DFT results

## Sc3ZrSn (P2_1/m)
r2SCAN results
shear modulus μ: 41.2 GPa
Young modulus: 105 GPa
negative ratio of transverse to axial strain: 0.27
mass density: 5.00 g cm⁻³
bulk modulus: 75.7 GPa
universal anisotropy factor AU: 0.22

## KDyMo2O8 (Pbcn)
r2SCAN results
shear modulus μ: 18.5 GPa
Young modulus: 47.4 GPa
negative ratio of transverse to axial strain: 0.28
mass density: 4.67 g cm⁻³
bulk modulus: 31.1 GPa
universal anisotropy factor AU: 1.4

## Ni2VAl (P4/mmm)
r2SCAN results
shear modulus μ: 103 GPa
Young modulus: 260 GPa
negative ratio of transverse to axial strain: 0.27
mass density: 6.78 g cm⁻³
bulk modulus: 186 GPa
universal anisotropy factor AU: 0.66

## RbAlF4 (P4/mbm)
r2SCAN results
shear modulus μ: 36.4 GPa
Young modulus: 88.4 GPa
negative ratio of transverse to axial strain: 0.21
mass density: 3.81 g cm⁻³
bulk modulus: 51.5 GPa
universal anisotropy factor AU: 0.87